compound & case & theory & remark & standard deviation over atoms of the initial-state O 1s shift [eV] & lowest initial-state O 1s binding-energy shift (relative to their mean) [eV] & highest initial-state O 1s binding-energy shift (relative to their mean) [eV] \\
\hline
amorphous In-Ga-Zn oxide (In:Ga:Zn = 2:1:1) & 99 O atoms, defect-free, quenched sample 8 & r²SCAN & not checked against measurements; a learned potential made the glass & 0.37 & -0.91 & 1.08 \\
amorphous In-Zn oxide (In:Zn = 1:3) & 81 O atoms, defect-free, quenched sample 7 & r²SCAN & not checked against measurements; a learned potential made the glass & 0.31 & -0.80 & 0.60 \\